tetragonal lithium silver oxide (LiAgO) (I4/mmm) / PBE / volume: 13.7 Å³/atom